Simulation summary

With r2SCAN+rVV10, we obtain for Cs2GeCl6 (space group Fm-3m) an average volume of cesium atoms by Bader partitioning of 35.0 Å³, an average volume of germanium atoms by Bader partitioning of 8.9 Å³ and an average volume of chlorine atoms by Bader partitioning of 30.1 Å³.